Simulation summary

At the PW91 level, thallium bismuth ditelluride [R-3m] shows a heat of formation of -0.33 eV atom⁻¹. According to DFT-PBE, Sm3Mn4Si4 [Immm] has a heat of formation of -0.45 eV atom⁻¹. At the DFT-PBE level, Zr5CN4 [I4/m] (remark: doubtful: it includes the strain energy of another functional's geometry) shows a heat of formation of -1.63 eV atom⁻¹. At the DFT (LDA) level, WMoO6 [P4mm] shows a heat of formation of -2.40 eV atom⁻¹. According to PW91, InAuTe2 [R3m] has a heat of formation of -0.23 eV atom⁻¹. According to DFT (r2SCAN), AlScLa2Se6 [P4/mmm] has a heat of formation of -1.57 eV atom⁻¹. At the r2SCAN+D3(BJ) level, YIn3O6 [R3] shows a heat of formation of -2.36 eV atom⁻¹. At the revPBE level, AlGaO3 [R32] (remark: doubtful: it includes the strain energy of another functional's geometry) shows a heat of formation of -2.24 eV atom⁻¹.